Q: What does r2SCAN+rVV10 give for CdZn2S3 (space group Cc)?
A: The density is 4.46 g/cc, the decomposition energy (negative if stable) is 9 meV per atom and the energy of cohesion is 3.22 eV per atom.

Task: estimate the r2SCAN+rVV10 result for shandite Rh3Sn2S2.
Answer: density 8.25 g/cc, decomposition energy (negative if stable) 13 meV per atom, energy of cohesion 4.94 eV per atom and electronic density of states at the Fermi level N(E_F) 0.54 per eV per atom
Measurements on it find a density of 8.243 g/cm³ (trigonal, X-ray density).

Task: estimate the r2SCAN+rVV10 result for (pentafluorophenyl)silver(I) (space group No. 63).
Answer: density 3.04 g/cc, decomposition energy (negative if stable) 391 meV per atom and energy of cohesion 5.14 eV per atom

Q: What does r2SCAN+rVV10 give for Cu2HgO4 (space group No. 2)?
A: The density is 7.31 g/cc, the decomposition energy (negative if stable) is 103 meV per atom and the energy of cohesion is 3.43 eV per atom.

Q: What does r2SCAN meta-GGA give for Zr5InPb3 (space group P63/mcm)?
A: The density is 9.59 g/cc, the decomposition energy (negative if stable) is -17 meV per atom, the energy of cohesion is 4.77 eV per atom and the electronic density of states at the Fermi level N(E_F) is 0.58 per eV per atom.

Task: estimate the HSE06 hybrid DFT result for BaScO3 (space group No. 221).
Answer: density 5.25 g/cc and decomposition energy (negative if stable) 217 meV per atom

Task: estimate the r2SCAN+rVV10 result for LiSr2Cu2O2Se2 (space group No. 139).
Answer: density 5.52 g/cc, decomposition energy (negative if stable) 97 meV per atom, energy of cohesion 4.39 eV per atom and electronic density of states at the Fermi level N(E_F) 0.45 per eV per atom

Task: estimate the r2SCAN+rVV10 result for tetragonal dibarium magnesium disilicate.
Answer: density 4.29 g/cc, decomposition energy (negative if stable) -12 meV per atom and energy of cohesion 6.23 eV per atom
As measured, Ba2MgSi2O7 (phase not stated) has a density of 4.26 g/cm³ (Eu-doped).